Simulation summary

crystal  symmetry  case  functional  result  measured
alpha-gallium sesquioxide  R-3c, #167  -  r²SCAN  magnetic moment per atom 0.00 Bohr magnetons per atom  -
YSbO3  Pnma, #62  -  r2SCAN+rVV10  G-modulus 53 GPa; tensile modulus 139 GPa  -
SnGeSe2  R3m, #160  -  r2SCAN+rVV10  calculated density 5.79 g/cm³; decomposition energy ΔEd (compound minus competing phases) 64 meV/atom; cohesive energy Ec 3.53 eV atom⁻¹  -
TiGe7O16  Cmmm, #65  temperature: 300  Boltzmann equation in the hybrid HSE06  average lattice thermal conductivity at room temperature from the Boltzmann transport equation (HSE06) 28.37 W/m-K; κL along the lowest-κL direction (HSE06, 300 K) 26.1 W/m-K; max-to-min anisotropy ratio of the phonon thermal conductivity at room temperature from HSE06 BTE calculations 1.24; phonon ⟨Γ/ω⟩ at room temperature (HSE06, BTE) 1.13 %  -
Ag2GaAlSe4  I-4, #82  -  r2SCAN+rVV10  G-modulus 15 GPa; tensile modulus 42 GPa  -
CuBe3AlO5  P3m1, #156  -  r2SCAN+U  heat of formation -2.78 eV atom⁻¹  -
SrTi3O7(100)  P21/m, #11  -  r²SCAN  surface energy σ 0.92 J m-2  -
ZrNbCN  Pnma, #62  -  r²SCAN  heat of formation -1.27 eV atom⁻¹  -
CsUO3  Pm-3m, #221  -  harmonic phonons (r2SCAN, with PBEsol+U's Born charges)  lowest Γ-point optical phonon frequency (r2SCAN, negative if imaginary) 115 cm⁻¹; highest zone-centre mode frequency from r²SCAN, neglecting LO–TO splitting 311 cm⁻¹; minimum r2SCAN phonon frequency at cell-doubling zone-boundary points (negative if imaginary) -127 cm⁻¹; phonon ω_min (r2SCAN, negative if imaginary, else 0) -127 cm⁻¹; maximum phonon frequency (r2SCAN) 732 cm⁻¹; frequency of the octahedral rotation mode with the r²SCAN functional (negative means imaginary) 195 cm⁻¹  -
MgSb2Te4  R-3m, #166  temperature: 600, bands: hse06, carriers: holes, doping: 19  AMSET without the carriers' screening of phonons (r2SCAN's bands fitted to HSE06's, with spin-orbit coupling)  μh (AMSET, 600 K) 30 cm2/V·s; AMSET hole mobility along the second-best axis at 600 K 34 cm2/V·s; Fröhlich scattering fraction for holes in the impurity-free crystal at 600 K 95 %; polar optical phonon scattering rate of holes in the pure crystal at 600 K 110.9 per ps; AMSET-calculated mobility at 600 K for a hole concentration of 10¹⁹ cm⁻³ 27 cm2/V·s; AMSET electrical conductivity at 600 K for a hole concentration of 10¹⁹ cm⁻³ 44 S/cm  -
BaPt2P  I41/amd, #141  -  r2SCAN+rVV10  volume per atom 25.9 Å³ per atom  -
ZrNb5(10-12)  P-3m1, #164  -  r2SCAN+rVV10  surface energy σ 2.28 J m-2  -
Mo2CuAl5  P-4m2, #115  gap: HSE06, wavelength: 365, period: 100, width: 30, height: 150  Meep, on r2SCAN  polarization extinction ratio (PER) of the wire grid at 365 nm 50.9 dB; pass-axis transmittance of the wire grid at 365 nm 60 %  -
Cs6PdH2  P-3m1, #164  -  r2SCAN+rVV10  plasma frequency for light polarized along a 2.37 eV; Drude plasma frequency for E ∥ b 2.37 eV; plasma energy along the c direction 0.83 eV; largest principal plasma frequency 2.37 eV  -
dialuminium titanium pentaoxide  Pnma, #62  temperature: 300  Boltzmann equation in r2SCAN  κl,avg at room temperature (r²SCAN) 12.2 W/m-K; smallest principal value of the lattice thermal conductivity tensor at room temperature from the Boltzmann transport equation with r²SCAN 7.45 W/m-K; κL,max/κL,min at room temperature (r2SCAN, BTE) 2.62; r2SCAN BTE mode-averaged phonon linewidth normalized by frequency at room temperature 2.20 %; fraction of the phonon thermal conductivity carried by interband tunneling at room temperature (r2SCAN BTE) 6.00 %  Al2TiO5 (Cmcm): thermal conductivity = 2 W/(m K)
Nb6C5H  C2/m  (131) surface  r²SCAN  surface energy σ 1.69 J m-2  -
KTlBi2  P-3m1, #164  -  r2SCAN+rVV10  calculated density 7.30 g/cm³; cohesive energy Ec 2.27 eV atom⁻¹; density of states at the Fermi energy 0.043 per eV per atom  -
Na4Ga3Ti3O12Cl  P-43n, #218  -  r²SCAN  G-modulus 18 GPa; tensile modulus 48 GPa  -
Po5Te4I(201)  C2/m, #12  -  r2SCAN+rVV10  surface energy σ 0.27 J m-2  -
Li3Zr3TiNi4In3Pb  Cm, #8  temperature: 300  derived from AMSET without the carriers' screening of phonons (r2SCAN's bands fitted to HSE06's, with spin-orbit coupling), and from the phonons' Boltzmann equation (r2SCAN)  zT_max (n-type, 300 K, calculated κ_lat) 0.26  -
Sc3Zr2N4  R-3m  -  isotropic Eliashberg theory in r2SCAN  Tc (isotropic Migdal–Eliashberg) 0.5 K  -
SrPtO3  Cmcm  -  a fit to the RPA's screening (on r2SCAN's bands)  inverse screening length 1.44 Å⁻¹  -
CsLaIn4I8  I-4, #82  -  r2SCAN+rVV10  volume per atom 40.1 Å³ per atom  -
CsTlSn2S3  C2  (110) surface  r2SCAN+rVV10  surface energy σ 0.24 J m-2  -